Computed values

- In3PAsSb (space group P3m1): GGA-PBEsol density 5.402 g/cm³, mean distance to the nearest neighbour 2.626 Å, lattice constant a 4.355 Å, lattice constant c 10.71 Å, mean distance from the In site to its 4 nearest neighbours 2.673 Å
- Ni3ZnB (space group Pm-3m, cubic): GGA-PBE density 7.552 g/cm³, mean distance to the nearest neighbour 2.065 Å, lattice constant a 3.814 Å, mean distance from the B site to its 6 nearest neighbours 1.907 Å
- PbSnS3 (space group R3m): GGA-PBE density 4.971 g/cm³, mean distance to the nearest neighbour 2.642 Å, lattice constant a 3.794 Å, lattice constant c 33.94 Å, mean distance from the Pb site to its 6 nearest neighbours 3.232 Å [expt.: PbSnS3 (orthorhombic, Pnma): density 6.01 g/cm³ (calculated from X-ray cell)]
- MgMn2S4 (space group Fd-3m), -4.5% uniaxial strain along [110]: DFT-LDA density 3.813 g/cm³, mean distance to the nearest neighbour 2.297 Å, shortest distance from Mg to its first shell of neighbours 2.354 Å, longest distance from Mg to its first shell of neighbours 2.362 Å, mean transverse strain 1.631 %
- calcite-type cobaltous carbonate: GGA-PBEsol density 4.383 g/cm³, mean distance to the nearest neighbour 1.451 Å, lattice constant a 4.620 Å, lattice constant c 14.63 Å, mean distance from the Co site to its 6 nearest neighbours 2.072 Å [expt.: density 4.2 g/cm³ (rhombohedral, 298 K), a = 4.659, c = 14.957 Å (G0_1)]
- Pb3Si3Sb8 (space group Pm, monoclinic): GGA-PBE density 5.954 g/cm³, mean distance to the nearest neighbour 2.756 Å, lattice constant a 10.52 Å, lattice constant b 3.928 Å, lattice constant c 12.08 Å, β of the conventional cell 110.2 °
- Na2BeSiO4 (space group Pc, monoclinic): GGA-PBEsol density 2.835 g/cm³, mean distance to the nearest neighbour 1.807 Å, lattice constant a 4.971 Å, lattice constant b 5.042 Å, lattice constant c 8.476 Å, β of the conventional cell 125.8 °
- Hf2SnTe6 (space group P-3m1, trigonal): PBE+D3(BJ) density 7.723 g/cm³, mean distance to the nearest neighbour 2.898 Å, lattice constant a 3.958 Å, lattice constant c 19.67 Å, mean distance from the Te site to its 3 nearest neighbours 2.898 Å